DFT results

## niobium molybdenum carbide (NbMo2C2) (space group R-3m)
r²SCAN results
heat of formation: -0.28 eV/atom

## rock-salt GeS (space group Fm-3m)
r2SCANh results
heat of formation: -0.11 eV/atom
observed: GeS (orthorhombic, Pnma): formation enthalpy = -69 kJ/mol, or -0.358 eV/atom